DFT-HSE06 predicts that a complex of a vacant O site and Y replacing La (VO–YLa) in A-La2O3 (charge +1, spin 1/2, on the O site with 6 La at a mean 2.73 Å, about Cs symmetry, nucleus: La with 6 O at 2.31 to 2.76 Å, 3.89 Å from the atom with the most spin, mean of 2 alike) (remark: the isotropic part lacks core polarization) has a ¹³⁹La A-tensor principal component (smallest in magnitude) of 101 MHz, a principal ¹³⁹La hyperfine coupling of second-largest magnitude of 102 MHz and an eigenvalue of the ¹³⁹La hyperfine interaction tensor with the largest absolute value of 161 MHz.